- monoclinic In$_2$Ga$_3$P$_4$Sb (Cm, no. 8): DFT (PBEsol) hole mass (harmonic mean over directions) 0.121 m_e